Relaxed structures from a DFT study of P substituting for Ti at the coincidence interface of C54 TiSi2(001) with N-terminated TiN(111)

They can include metastable forms and reference structures, such as a clean host or a free molecule. Learned potentials proposed many of the starting structures, and made any amorphous part.

A slab (N76PSi80Ti96), relaxed in r2SCAN with the first 59 atoms held:
253
Lattice="11.873 4.1324 0 2.3153 12.3972 0 0 0 33.91" pbc="T T F"
Ti 6.746 12.921 12.448
Ti 1.578 0.713 12.522
Ti 6.043 2.951 12.542
Ti 7.681 5.336 12.515
Ti 4.798 5.538 12.549
Ti 12.162 7.48 12.549
Ti 9.275 7.725 12.517
Ti 6.421 7.929 12.505
Ti 3.5 8.15 12.505
Ti 7.993 10.312 12.549
Ti 5.175 10.5 12.481
Ti 3.167 3.127 12.57
Ti 10.599 5.1 12.567
Ti 1.856 5.755 12.616
Ti 10.864 10.109 12.579
Ti 2.295 10.737 12.608
Ti 12.488 12.507 12.615
Ti 9.603 12.75 12.583
Ti 11.27 15.127 12.567
N 4.554 2.164 13.589
N 1.678 2.338 13.645
N 10.671 6.753 13.614
N 7.794 7.007 13.595
N 2.052 7.411 13.627
N 6.182 4.607 13.705
N 6.521 9.55 13.667
N 10.901 11.841 13.749
N 5.36 12.186 13.702
N 9.073 4.479 13.825
N 9.327 9.389 13.814
N 3.772 9.729 13.78
N 8.017 12.063 13.768
N 2.46 12.357 13.805
N 9.78 14.42 13.758
N 12.162 9.112 13.855
N 12.675 14.261 13.866
N 3.288 4.793 14.218
N 4.884 7.175 14.187
Si 6.691 12.444 15.05
Si 4.202 8.616 15.145
Ti 4.228 11.303 15.128
Ti 9.151 11.1 15.164
Ti 4.386 2.995 15.349
Si 9.044 5.598 15.298
Si 4.327 5.831 15.348
Ti 6.818 7.095 15.321
Ti 11.35 15.359 15.311
Si 1.913 1.937 15.376
Si 6.701 4.378 15.406
Ti 11.506 7.205 15.37
Si 9.211 8.439 15.38
Si 6.61 9.917 15.395
Si 11.436 12.152 15.444
Si 13.279 13.705 15.445
Si 9.079 14.273 15.39
Si 11.72 4.642 15.452
Ti 1.909 7.104 15.523
Si 11.635 9.757 15.483
Si 2.072 4.324 15.581
N 0.057 0.026 6.52
N 4.558 2.206 6.512
N 1.672 2.425 6.52
N 9.057 4.37 6.523
N 6.173 4.59 6.523
N 3.288 4.813 6.53
N 10.67 6.77 6.522
N 7.788 6.982 6.512
N 4.9 7.196 6.518
N 2.019 7.417 6.542
N 12.283 9.168 6.538
N 9.408 9.379 6.518
N 6.522 9.592 6.503
N 3.632 9.807 6.517
N 11.026 11.769 6.539
N 8.145 11.99 6.509
N 5.254 12.208 6.5
N 12.634 14.158 6.536
N 9.763 14.379 6.526
Ti 3.053 1.477 7.331
Ti 12.047 5.822 7.35
Ti 9.166 6.039 7.343
Ti 6.284 6.261 7.342
Ti 7.902 8.651 7.332
Ti 5.017 8.867 7.333
Ti 9.516 11.044 7.347
Ti 6.636 11.263 7.317
Ti 3.754 11.476 7.332
Ti 8.251 13.658 7.337
Ti 7.55 3.651 7.351
Ti 4.666 3.869 7.351
Ti 1.787 4.086 7.361
Ti 3.4 6.478 7.363
Ti 10.783 8.431 7.354
Ti 2.137 9.083 7.37
Ti 12.395 10.826 7.383
Ti 11.133 13.433 7.368
Ti 12.748 15.825 7.355
N 1.56 0.751 8.874
N 6.064 2.924 8.876
N 3.172 3.152 8.881
N 10.56 5.099 8.886
N 7.686 5.311 8.879
N 4.787 5.532 8.894
N 1.904 5.752 8.906
N 12.167 7.501 8.886
N 9.288 7.712 8.881
N 6.401 7.917 8.867
N 3.519 8.138 8.885
N 10.9 10.106 8.911
N 8.028 10.321 8.868
N 5.136 10.54 8.857
N 2.256 10.748 8.89
N 12.513 12.495 8.912
N 9.646 12.714 8.892
N 6.759 12.938 8.865
N 11.266 15.103 8.901
Ti 4.561 2.233 10.019
Ti 1.671 2.425 10.043
Ti 9.066 4.371 10.035
Ti 10.676 6.762 10.038
Ti 7.778 6.968 10.023
Ti 4.896 7.191 10.023
Ti 9.405 9.376 10.03
Ti 6.517 9.588 10.017
Ti 3.638 9.8 10.036
Ti 8.146 11.987 10.008
Ti 5.249 12.2 9.986
Ti 9.764 14.391 10.037
Ti 6.174 4.595 10.07
Ti 3.294 4.816 10.069
Ti 2.022 7.402 10.096
Ti 12.288 9.165 10.065
Ti 11.026 11.773 10.091
Ti 2.378 12.409 10.06
Ti 12.65 14.152 10.068
N 6.644 11.252 11.228
N 3.058 1.486 11.259
N 7.569 3.651 11.299
N 4.665 3.881 11.309
N 1.793 4.089 11.32
N 12.067 5.813 11.29
N 9.186 6.041 11.294
N 6.273 6.253 11.291
N 3.397 6.466 11.327
N 10.784 8.451 11.298
N 7.893 8.651 11.267
N 5.026 8.847 11.255
N 2.135 9.081 11.327
N 9.498 11.059 11.322
N 3.772 11.46 11.295
N 11.13 13.45 11.332
N 8.259 13.67 11.264
N 12.772 15.82 11.328
N 12.388 10.828 11.353
Ti 3.099 9.138 17.394
Ti 7.893 9.153 17.433
Si 3.065 11.839 17.447
Si 7.86 11.899 17.395
Ti 5.547 13.333 17.382
Ti 10.244 13.3 17.445
Ti 10.288 5.036 17.463
Ti 5.53 5.082 17.507
Si 5.496 7.809 17.509
Si 10.284 10.527 17.509
Si 5.516 10.642 17.467
Si 12.645 14.76 17.523
Si 0.858 2.347 17.591
Si 5.581 2.351 17.581
Si 3.192 3.659 17.582
Si 7.852 3.652 17.562
Si 3.238 6.422 17.551
Si 7.984 6.455 17.568
Si 10.252 7.742 17.562
Ti 12.709 9.169 17.653
Si 12.583 11.845 17.69
Ti 0.785 0.861 19.601
Si 10.308 6.431 19.639
Si 7.859 7.792 19.646
Ti 5.534 9.206 19.638
Si 3.203 10.54 19.615
Si 7.952 10.581 19.551
Si 5.445 11.922 19.575
Si 10.244 11.899 19.618
Ti 7.856 13.286 19.613
Si 3.185 2.303 19.665
Si 0.812 3.573 19.731
Si 5.466 3.647 19.71
Si 10.2 3.668 19.655
Ti 3.18 5.042 19.68
Ti 7.875 5.058 19.726
Si 5.534 6.508 19.697
Si 3.153 7.772 19.67
Ti 10.302 9.176 19.652
Ti 12.63 13.338 19.674
Si 10.252 14.71 19.684
Si 12.765 10.581 19.756
Si 11.44 5.588 21.682
Si 2.087 8.646 21.732
Si 11.597 8.678 21.704
Ti 6.749 11.24 21.698
Si 4.308 12.614 21.726
Si 9.101 12.627 21.733
Si 6.532 13.769 21.719
Si 9.108 4.403 21.846
Ti 9.101 7.145 21.79
Si 6.77 8.566 21.832
Si 4.349 9.858 21.827
Si 9.085 9.88 21.76
Ti 11.505 11.301 21.813
Si 11.403 14.002 21.845
Ti 13.799 15.37 21.758
Ti 6.699 3.007 21.892
Si 4.385 4.561 21.883
Si 2.034 5.496 21.886
Si 6.62 5.816 21.86
Ti 1.957 2.923 21.993
Ti 4.288 7.151 22.009
Si 4.339 2.805 23.502
Si 11.183 7.167 23.493
Si 1.844 7.206 23.597
Si 11.627 4.324 23.849
Si 11.542 9.962 23.849
Si 6.917 4.642 23.917
Si 9.071 5.75 23.935
Si 6.89 9.935 23.918
Ti 4.454 11.376 23.921
Si 9.295 13.745 23.853
Si 9.077 8.674 23.959
Ti 9.181 11.233 23.971
Si 6.838 12.527 24.014
Si 11.399 12.707 23.988
Si 13.731 14.221 23.956
Ti 11.388 15.429 24.024
Ti 6.856 7.216 24.092
Si 4.79 8.813 24.083
Ti 2.858 4.794 24.329
Si 1.197 2.899 24.973
Ti 5.992 2.916 25.411
Ti 3.569 7.201 25.516
Si 5.388 5.379 25.572
Si 1.239 0.497 25.667
Ti 10.849 5.758 25.745
Si 3.376 9.81 25.74
Ti 11.075 8.712 25.862
Si 1.272 6.338 26.05
Si 8.598 7.643 26.063
Ti 12.724 13.235 26.062
Ti 8.167 5.038 26.219
Si 10.897 11.385 26.165
Si 8.889 10.163 26.326
P 10.582 14.883 26.429
Si 12.714 15.762 26.376
Si 9.806 6.718 27.758

A slab (N76Si80Ti97), relaxed in r2SCAN with the first 59 atoms held:
253
Lattice="11.873 4.1324 0 2.3153 12.3972 0 0 0 33.91" pbc="T T F"
Ti 6.746 12.921 12.448
Ti 1.578 0.713 12.522
Ti 6.043 2.951 12.542
Ti 7.681 5.336 12.515
Ti 4.798 5.538 12.549
Ti 12.162 7.48 12.549
Ti 9.275 7.725 12.517
Ti 6.421 7.929 12.505
Ti 3.5 8.15 12.505
Ti 7.993 10.312 12.549
Ti 5.175 10.5 12.481
Ti 3.167 3.127 12.57
Ti 10.599 5.1 12.567
Ti 1.856 5.755 12.616
Ti 10.864 10.109 12.579
Ti 2.295 10.737 12.608
Ti 12.488 12.507 12.615
Ti 9.603 12.75 12.583
Ti 11.27 15.127 12.567
N 4.554 2.164 13.589
N 1.678 2.338 13.645
N 10.671 6.753 13.614
N 7.794 7.007 13.595
N 2.052 7.411 13.627
N 6.182 4.607 13.705
N 6.521 9.55 13.667
N 10.901 11.841 13.749
N 5.36 12.186 13.702
N 9.073 4.479 13.825
N 9.327 9.389 13.814
N 3.772 9.729 13.78
N 8.017 12.063 13.768
N 2.46 12.357 13.805
N 9.78 14.42 13.758
N 12.162 9.112 13.855
N 12.675 14.261 13.866
N 3.288 4.793 14.218
N 4.884 7.175 14.187
Si 6.691 12.444 15.05
Si 4.202 8.616 15.145
Ti 4.228 11.303 15.128
Ti 9.151 11.1 15.164
Ti 4.386 2.995 15.349
Si 9.044 5.598 15.298
Si 4.327 5.831 15.348
Ti 6.818 7.095 15.321
Ti 11.35 15.359 15.311
Si 1.913 1.937 15.376
Si 6.701 4.378 15.406
Ti 11.506 7.205 15.37
Si 9.211 8.439 15.38
Si 6.61 9.917 15.395
Si 11.436 12.152 15.444
Si 13.279 13.705 15.445
Si 9.079 14.273 15.39
Si 11.72 4.642 15.452
Ti 1.909 7.104 15.523
Si 11.635 9.757 15.483
Si 2.072 4.324 15.581
N 0.057 0.026 6.519
N 4.558 2.206 6.512
N 1.672 2.425 6.52
N 9.057 4.37 6.523
N 6.173 4.591 6.523
N 3.288 4.813 6.53
N 10.67 6.77 6.522
N 7.789 6.982 6.512
N 4.901 7.196 6.518
N 2.02 7.417 6.542
N 12.283 9.168 6.538
N 9.409 9.379 6.518
N 6.522 9.592 6.503
N 3.632 9.807 6.517
N 11.026 11.769 6.539
N 8.146 11.99 6.509
N 5.254 12.208 6.5
N 12.634 14.158 6.536
N 9.763 14.379 6.526
Ti 3.053 1.477 7.331
Ti 12.047 5.822 7.349
Ti 9.166 6.039 7.343
Ti 6.284 6.261 7.342
Ti 7.902 8.651 7.332
Ti 5.017 8.867 7.333
Ti 9.516 11.044 7.347
Ti 6.636 11.263 7.317
Ti 3.754 11.476 7.332
Ti 8.252 13.658 7.337
Ti 7.55 3.651 7.351
Ti 4.667 3.869 7.351
Ti 1.787 4.086 7.361
Ti 3.4 6.478 7.363
Ti 10.783 8.431 7.354
Ti 2.137 9.083 7.37
Ti 12.396 10.826 7.383
Ti 11.133 13.433 7.368
Ti 12.748 15.825 7.355
N 1.56 0.751 8.874
N 6.064 2.924 8.875
N 3.172 3.152 8.881
N 10.56 5.099 8.886
N 7.687 5.311 8.879
N 4.787 5.532 8.894
N 1.904 5.752 8.906
N 12.167 7.501 8.886
N 9.288 7.712 8.881
N 6.401 7.917 8.867
N 3.519 8.138 8.885
N 10.9 10.106 8.91
N 8.028 10.321 8.868
N 5.136 10.539 8.857
N 2.256 10.748 8.89
N 12.513 12.495 8.912
N 9.646 12.714 8.892
N 6.759 12.938 8.865
N 11.266 15.103 8.9
Ti 4.561 2.233 10.019
Ti 1.671 2.424 10.042
Ti 9.066 4.371 10.035
Ti 10.676 6.762 10.037
Ti 7.778 6.968 10.024
Ti 4.897 7.191 10.023
Ti 9.405 9.376 10.03
Ti 6.518 9.588 10.017
Ti 3.638 9.8 10.036
Ti 8.146 11.988 10.007
Ti 5.249 12.2 9.985
Ti 9.764 14.391 10.037
Ti 6.174 4.596 10.07
Ti 3.294 4.816 10.069
Ti 2.022 7.402 10.096
Ti 12.289 9.165 10.065
Ti 11.026 11.773 10.091
Ti 2.378 12.409 10.06
Ti 12.65 14.152 10.068
N 6.644 11.252 11.228
N 3.058 1.486 11.259
N 7.569 3.651 11.299
N 4.665 3.881 11.309
N 1.793 4.089 11.32
N 12.067 5.813 11.29
N 9.186 6.041 11.294
N 6.273 6.252 11.291
N 3.397 6.466 11.327
N 10.784 8.451 11.298
N 7.894 8.651 11.267
N 5.026 8.847 11.255
N 2.135 9.081 11.327
N 9.498 11.059 11.322
N 3.772 11.46 11.295
N 11.13 13.45 11.332
N 8.259 13.67 11.264
N 12.772 15.82 11.328
N 12.388 10.828 11.353
Ti 3.099 9.138 17.395
Ti 7.895 9.153 17.435
Si 3.067 11.84 17.447
Si 7.864 11.896 17.4
Ti 5.548 13.332 17.377
Ti 10.244 13.297 17.448
Ti 10.288 5.038 17.463
Ti 5.533 5.085 17.508
Si 3.242 6.426 17.548
Si 5.497 7.81 17.513
Si 10.288 10.526 17.514
Si 5.516 10.642 17.466
Si 12.645 14.761 17.522
Si 0.857 2.35 17.588
Si 5.582 2.348 17.581
Si 7.856 3.649 17.562
Si 3.196 3.664 17.576
Si 7.987 6.458 17.57
Si 10.251 7.747 17.564
Ti 12.711 9.173 17.652
Si 12.583 11.847 17.692
Ti 0.785 0.865 19.6
Si 3.18 2.304 19.648
Si 10.309 6.436 19.64
Ti 5.546 9.208 19.638
Si 3.209 10.535 19.611
Si 7.963 10.579 19.558
Si 5.454 11.924 19.569
Si 10.255 11.895 19.627
Ti 7.869 13.284 19.619
Si 0.804 3.582 19.723
Si 5.465 3.65 19.701
Si 10.205 3.67 19.653
Ti 3.171 5.046 19.671
Ti 7.877 5.058 19.723
Si 5.543 6.512 19.705
Si 3.152 7.77 19.673
Si 7.865 7.789 19.656
Ti 10.305 9.176 19.663
Ti 12.633 13.34 19.674
Si 10.256 14.707 19.679
Si 12.762 10.585 19.764
Si 11.433 5.593 21.685
Si 2.099 8.643 21.729
Si 11.592 8.651 21.72
Ti 6.755 11.242 21.699
Si 4.294 12.613 21.715
Si 6.513 13.761 21.686
Ti 13.819 15.374 21.748
Si 9.113 4.398 21.843
Si 4.375 4.586 21.849
Ti 9.107 7.136 21.806
Si 6.787 8.563 21.839
Si 4.367 9.855 21.823
Si 9.101 9.883 21.792
Ti 11.505 11.291 21.832
Si 9.108 12.6 21.759
Si 11.426 14.02 21.842
Ti 6.686 3.006 21.877
Si 2.019 5.51 21.895
Si 6.624 5.793 21.881
Ti 1.953 2.925 21.96
Ti 4.296 7.157 22.019
Si 4.252 2.834 23.42
Si 11.161 7.145 23.553
Si 1.828 7.261 23.666
Si 11.709 4.338 23.835
Si 9.268 13.789 23.848
Si 6.918 4.569 23.93
Si 6.934 9.948 23.928
Si 11.579 9.91 23.856
Si 1.961 10.111 23.944
Ti 4.518 11.381 23.897
Si 9.069 5.732 23.951
Si 9.089 8.667 23.978
Ti 9.239 11.243 24.035
Si 6.882 12.533 24.018
Si 11.472 12.736 23.966
Ti 11.42 15.432 24.009
Ti 6.867 7.191 24.095
Si 4.842 8.82 24.072
Ti 2.787 4.773 24.329
Si 1.201 2.775 24.98
Ti 5.75 2.863 25.35
Ti 3.605 7.198 25.511
Si 5.365 5.354 25.558
Si 3.493 9.839 25.74
Si 3.532 12.772 25.742
Ti 10.808 5.589 25.8
Ti 11.079 8.651 25.867
Ti 12.978 13.036 25.948
Si 1.336 6.229 26.084
Si 8.585 7.585 26.069
Ti 10.433 13.768 26.077
Ti 8.109 4.995 26.202
Si 10.968 11.254 26.338
Si 8.913 10.091 26.374
Si 12.264 15.529 26.494
Si 9.806 6.69 27.756
